crystal	system	method	remark	¹⁷O quadrupolar coupling constant C_Q [MHz]	electric-field-gradient (EFG) asymmetry η
InGaZnO<sub>4</sub> quenched into the amorphous state at 270 K ps⁻¹	O atom (bonded to 1 In and 3 Zn at 1.91 to 2.30 Å), defect-free, quenched sample 4	DFT-r2SCAN	such values missed their lab check; a learned potential made the glass	3.52	0.62